First-principles data

NaZnSO4F (C2/c), N substituting for O (site 2 of 2), 1 in 16 by DFT (r2SCAN) => net spin moment of the cell 1 μB, largest spin moment on one atom 0.530 μB